a-Zr24Ti4.7Al3Hf2O66.2
functional: r2SCAN+rVV10
remark: a learned potential made the glass
volumetric mass density: 5.478 g/cm3
Young's modulus: 142 GPa
⟨CN_cation⟩: 6.36
mean bond length: 2.092 Å
formation energy: -3.59 eV atom⁻¹

a-Al13.9Ti13.2Hf8.6O64.3
functional: r2SCAN+rVV10
remark: a learned potential made the glass
volumetric mass density: 5.201 g/cm3
Young's modulus: 138 GPa
⟨CN_cation⟩: 5.38
mean bond length: 1.945 Å
formation energy: -3.37 eV atom⁻¹

amorphous Ni52Fe36P12
functional: r2SCAN meta-GGA
remark: a learned potential made the glass
volumetric mass density: 7.963 g/cm3
mean number of nearest neighbours: 12.2
mean bond length: 2.513 Å
formation energy: -0.0973 eV atom⁻¹

amorphous germanium-silicon-tellurium-sulfur (31 at.% Ge, 9 at.% Si, 43 at.% Te and 17 at.% S)
functional: r2SCAN+rVV10
remark: a learned potential made the glass
volumetric mass density: 4.566 g/cm3
Young's modulus: 22.4 GPa
mean number of nearest neighbours: 2.79
mean bond length: 2.531 Å
formation energy: -0.0966 eV atom⁻¹

a-Al34.8Ti4.3O60.9
functional: r2SCAN+rVV10
remark: a learned potential made the glass
volumetric mass density: 3.335 g/cm3
Young's modulus: 165 GPa
⟨CN_cation⟩: 4.76
mean bond length: 1.832 Å
formation energy: -3.24 eV atom⁻¹

amorphous arsenic-antimony-selenium (39 at.% As, 26 at.% Sb and 35 at.% Se)
functional: r2SCAN+rVV10
remark: a learned potential made the glass
volumetric mass density: 5.098 g/cm3
Young's modulus: 20.6 GPa
mean number of nearest neighbours: 2.71
mean bond length: 2.584 Å
formation energy: -0.0252 eV atom⁻¹

molybdenum-tungsten-yttrium amorphous alloy (49 at.% Mo, 34 at.% W and 17 at.% Y)
functional: r2SCAN meta-GGA
remark: a learned potential made the glass
volumetric mass density: 11.17 g/cm3
mean number of nearest neighbours: 12.6
mean bond length: 2.993 Å
formation energy: 0.389 eV atom⁻¹

amorphous Sn76In12Ga6Zn6 oxide
functional: r2SCAN+rVV10
remark: a learned potential made the glass
volumetric mass density: 6.530 g/cm3
Young's modulus: 131 GPa
⟨CN_cation⟩: 5.75
mean bond length: 2.072 Å
formation energy: -1.76 eV atom⁻¹

amorphous Si56Zr23Sr16Mg5 oxynitride with 54% N
functional: r2SCAN+rVV10
remark: a learned potential made the glass
volumetric mass density: 3.823 g/cm3
Young's modulus: 121 GPa
⟨CN_cation⟩: 4.90
mean bond length: 2.062 Å
formation energy: -2.14 eV atom⁻¹

a-Al18.2Si13.5Ba7O61.3
functional: r2SCAN+rVV10
remark: a learned potential made the glass
volumetric mass density: 3.235 g/cm3
Young's modulus: 73.0 GPa
⟨CN_cation⟩: 4.75
mean bond length: 2.044 Å
formation energy: -3.17 eV atom⁻¹

amorphous Ga50Hf50 oxide
functional: r2SCAN+rVV10
remark: a learned potential made the glass
volumetric mass density: 7.463 g/cm3
Young's modulus: 123 GPa
⟨CN_cation⟩: 5.44
mean bond length: 2.015 Å
formation energy: -2.92 eV atom⁻¹

nickel-boron amorphous alloy (69 at.% Ni and 31 at.% B)
functional: r2SCAN meta-GGA
remark: a learned potential made the glass
volumetric mass density: 8.005 g/cm3
mean number of nearest neighbours: 11.5
mean bond length: 2.322 Å
formation energy: -0.158 eV atom⁻¹

a-Si27.8Mg5.6Zr1.8O64.8
functional: r2SCAN+rVV10
remark: a learned potential made the glass
volumetric mass density: 2.490 g/cm3
Young's modulus: 70.0 GPa
⟨CN_cation⟩: 4.10
mean bond length: 1.715 Å
formation energy: -2.98 eV atom⁻¹

a-Si25.2Zr6.4Al3.4Ca2.6O44.9N17.4
functional: r2SCAN+rVV10
remark: a learned potential made the glass
volumetric mass density: 3.210 g/cm3
Young's modulus: 119 GPa
⟨CN_cation⟩: 4.49
mean bond length: 1.862 Å
formation energy: -2.55 eV atom⁻¹

amorphous gallium-germanium-selenium-sulfur (14 at.% Ga, 25 at.% Ge, 11.6 at.% Se and 49.4 at.% S)
functional: a learned potential
volumetric mass density: 3.445 g/cm3
number density (ρN): 39.21 atoms/nm³
mean number of nearest neighbours per atom: 2.867

a-Al21.3Y9.5Hf5Ta2.3O61.9
functional: r2SCAN+rVV10
remark: a learned potential made the glass
volumetric mass density: 5.108 g/cm3
Young's modulus: 134 GPa
⟨CN_cation⟩: 5.41
mean bond length: 2.025 Å
formation energy: -3.45 eV atom⁻¹

amorphous Ta66Hf18Sr11Lu5 oxide
functional: r2SCAN+rVV10
remark: a learned potential made the glass
volumetric mass density: 7.685 g/cm3
Young's modulus: 87.0 GPa
⟨CN_cation⟩: 6.03
mean bond length: 2.100 Å
formation energy: -3.23 eV atom⁻¹

amorphous Ta59Y22Si19 oxide
functional: r2SCAN+rVV10
remark: a learned potential made the glass
volumetric mass density: 6.095 g/cm3
Young's modulus: 77.7 GPa
⟨CN_cation⟩: 5.42
mean bond length: 2.001 Å
formation energy: -3.18 eV atom⁻¹

cobalt-silicon-boron amorphous alloy (79 at.% Co, 5 at.% Si and 16 at.% B)
functional: r2SCAN meta-GGA
remark: a learned potential made the glass
volumetric mass density: 8.244 g/cm3
mean number of nearest neighbours: 12.2
mean bond length: 2.422 Å
formation energy: 0.00882 eV atom⁻¹

amorphous La50Hf28Ta22 oxide
functional: r2SCAN+rVV10
remark: a learned potential made the glass
volumetric mass density: 7.522 g/cm3
Young's modulus: 102 GPa
⟨CN_cation⟩: 6.61
mean bond length: 2.295 Å
formation energy: -3.62 eV atom⁻¹

a-Si38.3Sr2.4O19.5N39.7
functional: r2SCAN+rVV10
remark: a learned potential made the glass
volumetric mass density: 2.917 g/cm3
Young's modulus: 165 GPa
⟨CN_cation⟩: 4.14
mean bond length: 1.803 Å
formation energy: -1.62 eV atom⁻¹

a-Al23.8Mg21.1O51.2N3.9
functional: r2SCAN+rVV10
remark: a learned potential made the glass
volumetric mass density: 2.975 g/cm3
Young's modulus: 145 GPa
⟨CN_cation⟩: 4.49
mean bond length: 1.915 Å
formation energy: -2.93 eV atom⁻¹

a-Al13.2Y12.4Si12O62.4
functional: r2SCAN+rVV10
remark: a learned potential made the glass
volumetric mass density: 3.684 g/cm3
Young's modulus: 105 GPa
⟨CN_cation⟩: 5.02
mean bond length: 1.983 Å
formation energy: -3.36 eV atom⁻¹

amorphous antimony-tellurium-selenium (20 at.% Sb, 48 at.% Te and 32 at.% Se)
functional: r2SCAN+rVV10
remark: a learned potential made the glass
volumetric mass density: 5.534 g/cm3
Young's modulus: 19.8 GPa
mean number of nearest neighbours: 2.44
mean bond length: 2.734 Å
formation energy: -0.0141 eV atom⁻¹

a-Hf23.2Si7.3Al4.1O62.2N3.3
functional: r2SCAN+rVV10
remark: a learned potential made the glass
volumetric mass density: 7.427 g/cm3
Young's modulus: 138 GPa
⟨CN_cation⟩: 5.55
mean bond length: 2.010 Å
formation energy: -3.37 eV atom⁻¹

a-Zr21.3Hf15Ba3.2O30.3N30.3
functional: r2SCAN+rVV10
remark: a learned potential made the glass
volumetric mass density: 7.192 g/cm3
Young's modulus: 140 GPa
⟨CN_cation⟩: 6.03
mean bond length: 2.224 Å
formation energy: -2.62 eV atom⁻¹

a-Al15.1Sn11.3In7.5Ga3.8O62.3
functional: r2SCAN+rVV10
remark: a learned potential made the glass
volumetric mass density: 5.411 g/cm3
Young's modulus: 139 GPa
⟨CN_cation⟩: 5.20
mean bond length: 1.978 Å
formation energy: -2.33 eV atom⁻¹

a-Al17.4Hf12Ti6.9O63.8
functional: r2SCAN+rVV10
remark: a learned potential made the glass
volumetric mass density: 5.697 g/cm3
Young's modulus: 148 GPa
⟨CN_cation⟩: 5.39
mean bond length: 1.953 Å
formation energy: -3.41 eV atom⁻¹

a-Ta24Y4.2Zr1.8O70
functional: r2SCAN+rVV10
remark: a learned potential made the glass
volumetric mass density: 7.144 g/cm3
Young's modulus: 89.4 GPa
⟨CN_cation⟩: 5.89
mean bond length: 2.032 Å
formation energy: -3.17 eV atom⁻¹

a-Ta10.1Nb9.2Ti7.7Ga3.7O69.3
functional: r2SCAN+rVV10
remark: a learned potential made the glass
volumetric mass density: 5.357 g/cm3
Young's modulus: 84.1 GPa
⟨CN_cation⟩: 5.42
mean bond length: 1.939 Å
formation energy: -2.92 eV atom⁻¹

a-(Si0.1Te0.9)O2
functional: r2SCAN+rVV10
remark: a learned potential made the glass
volumetric mass density: 5.377 g/cm3
Young's modulus: 46.3 GPa
⟨CN_cation⟩: 4.08
mean bond length: 1.934 Å
formation energy: -1.26 eV atom⁻¹

a-Ta26.6Si2.3O71.1
functional: r2SCAN+rVV10
remark: a learned potential made the glass
volumetric mass density: 6.944 g/cm3
Young's modulus: 82.7 GPa
⟨CN_cation⟩: 5.39
mean bond length: 1.926 Å
formation energy: -3.01 eV atom⁻¹